First-principles data

When Co₃PdAg₅Sn₃ (P3m1) is calculated with MACE-MPA-0 (machine-learned potential), the ΔH_f is 0.1 eV/atom.

We ran DFT (LDA) on ordered AlAs₀.₅Sb₀.₅ (R3m) and found that its ΔH_f is -0.3 eV/atom.